| crystal | space group | system | lab value | theory | a [angstrom] | unit cell dimension c [angstrom] | density [g/cm3] | mean distance to the closest neighbouring atom [angstrom] | minimum distance from Zn to its nearest neighbors [angstrom] | distance from Zn to its farthest first-shell neighbor [angstrom] |
|---|---|---|---|---|---|---|---|---|---|---|
| tetragonal ZnO (zinc(II) oxide) | #123 | (001) biaxial strain, ε = +2.4% | unstrained ZnO (zincite, P63mc): density = 5.68 g/cm³ (specific gravity) | rVV10 | 2.929 | 3.527 | 4.467 | 2.071 | 2.071 | 2.071 |